DFT results

## ThCu2P2 [P-3m1, No. 164]
r2SCAN+rVV10 results
magnetic moment per atom: 0.00 μB/atom

## YIn2Te [P4/mmm]
r2SCAN+rVV10 results
magnetic moment per atom: 0.00 μB/atom

## BaIr2As2 [I4/mmm, No. 139]
r2SCAN results
magnetic moment per atom: 0.00 μB/atom

## zirconium oxide [Pnma, No. 62]
PBE results
magnetic moment per atom: 0.00 μB/atom